compound  case  method  remark  adsorbate-induced shift in the spin moment of the FM slab [μB per molecule]
Co(0001) (clean surface)  ordered monolayer of the carboxylic acid C13H10O2 (R-COOH → RCOO* + ½ H2, R = biphenyl-4-yl), molecules packed at 3.17 per nm², 1 to a cell  r²SCAN+rVV10 on rev-vdW-DF2 geometries  not checked against measurements; uncertain by about 0.2 μB  0.5